Simulation summary

Formula; Symmetry; Functional; Remark; E_above_hull [meV per atom]; ρ [g/cc]
Tm2Ba3O5Cl2; I4/mmm, #139; DFT-r2SCAN; 4f levels left out; 0.0; 6.34